Relaxed structures from a DFT study of Pd on Ta's site in TaC (Fm-3m)

They can include metastable forms and reference structures, such as a clean host or a free molecule. Learned potentials proposed many of the starting structures, and made any amorphous part.

A periodic cell (C64PdTa63), relaxed in PBEsol:
128
Lattice="0 8.8778 8.8778 8.8778 0 8.8778 8.8778 8.8778 0" pbc="T T T"
Ta 2.199 0.001 2.201
C 2.215 2.218 2.217
C 4.437 4.44 2.219
C 6.658 6.662 2.217
Ta 8.876 6.676 2.2
C 8.875 8.879 2.273
Ta 4.437 0.001 4.439
C 4.437 2.221 4.438
C 2.217 4.44 4.438
Ta 4.437 4.44 4.439
C 6.656 4.44 4.438
Ta 8.875 4.44 4.438
C 4.437 6.66 4.438
Ta 6.658 6.662 4.44
C 8.876 6.661 4.432
Ta 11.093 6.661 4.44
C 6.658 8.879 4.433
C 11.094 8.879 4.432
Ta 6.658 11.096 4.44
C 8.876 11.097 4.432
Ta 11.093 11.097 4.44
Ta 8.876 8.879 4.507
Ta 6.673 0.001 6.675
C 6.658 2.219 6.66
Ta 8.876 2.203 6.675
C 4.437 4.44 6.658
Ta 6.659 4.442 6.66
C 8.876 4.434 6.659
Ta 11.092 4.442 6.659
C 2.215 6.661 6.66
Ta 4.438 6.662 6.66
C 6.656 6.66 6.658
Ta 8.875 6.658 6.656
C 11.095 6.66 6.658
Ta 13.313 6.661 6.66
C 4.431 8.879 6.659
Ta 6.654 8.879 6.656
C 8.876 8.879 6.678
Ta 11.098 8.88 6.655
C 13.321 8.879 6.66
Ta 4.438 11.097 6.66
C 6.656 11.099 6.658
Ta 8.876 11.101 6.657
C 11.095 11.098 6.658
Ta 13.313 11.097 6.659
Ta 6.659 13.316 6.66
C 8.875 13.324 6.66
Ta 11.092 13.316 6.659
Pd 8.88 0.013 8.887
Ta 6.673 2.203 8.877
Ta 11.077 2.203 8.877
C 8.875 2.274 8.876
Ta 4.436 4.44 8.877
C 6.658 4.435 8.877
C 11.094 4.434 8.877
Ta 13.314 4.441 8.877
Ta 8.876 4.508 8.877
Ta 2.199 6.677 8.877
C 4.431 6.661 8.877
Ta 6.654 6.658 8.877
C 8.876 6.68 8.878
Ta 11.098 6.657 8.877
C 13.321 6.662 8.877
Ta 15.551 6.677 8.877
C 2.27 8.879 8.877
Ta 4.505 8.879 8.877
C 6.676 8.879 8.878
Ta 8.875 8.879 8.876
C 11.075 8.879 8.878
Ta 13.248 8.879 8.877
C 15.486 8.879 8.877
C 4.43 11.097 8.877
Ta 6.654 11.101 8.877
C 8.876 11.078 8.878
Ta 11.098 11.102 8.877
C 13.321 11.097 8.877
C 6.658 13.324 8.877
Ta 8.876 13.252 8.877
C 11.093 13.325 8.877
C 8.875 15.489 8.877
Ta 8.875 2.203 11.078
Ta 6.657 4.442 11.095
C 8.875 4.434 11.095
Ta 11.094 4.442 11.095
Ta 4.438 6.662 11.094
C 6.656 6.66 11.096
Ta 8.876 6.657 11.1
C 11.095 6.66 11.096
Ta 13.312 6.662 11.095
C 4.43 8.879 11.095
Ta 6.655 8.879 11.099
C 8.876 8.879 11.076
Ta 11.098 8.879 11.1
C 13.321 8.879 11.095
Ta 15.552 8.879 11.079
Ta 4.438 11.097 11.095
C 6.656 11.098 11.096
Ta 8.875 11.102 11.099
C 11.095 11.098 11.096
Ta 13.313 11.097 11.095
C 15.536 11.096 11.095
Ta 6.657 13.316 11.094
C 8.876 13.325 11.095
Ta 11.094 13.316 11.095
C 13.314 13.318 11.097
C 11.093 15.54 11.095
Ta 8.876 8.879 13.25
Ta 8.875 4.442 13.316
Ta 6.658 6.662 13.314
C 8.876 6.662 13.322
Ta 11.093 6.661 13.314
C 6.658 8.879 13.322
C 11.093 8.879 13.323
Ta 13.313 8.879 13.316
Ta 6.658 11.097 13.314
C 8.876 11.097 13.322
Ta 11.093 11.097 13.314
C 13.315 11.099 13.316
C 11.095 13.318 13.316
Ta 13.315 13.318 13.316
C 15.534 13.318 13.316
C 13.315 15.537 13.316
C 8.875 8.878 15.488
C 11.093 11.096 15.538
C 13.314 13.318 15.535
C 15.536 15.539 15.537
Ta 8.875 6.678 15.552
Ta 11.077 8.879 15.552
